Computed values

1. amorphous InGaZnO4, O atom (bonded to 2 Ga and 2 Zn; 3.98 Å from the defect) at interstitial H (charge -1; as a hydroxyl; nearest metals Zn at 2.1 Å, Ga at 2.4 Å, In at 2.5 Å, Zn at 2.6 Å and Zn at 2.7 Å): DFT-r2SCAN (remark: such values missed their lab check; a learned potential made the glass; metals trap two of the electrons, and in HSE06 such forms are almost never as stable as charge +1; includes a lasting rearrangement of the glass) ¹⁷O quadrupole coupling constant (C_Q) 2.23 MHz, quadrupole asymmetry parameter η 0.43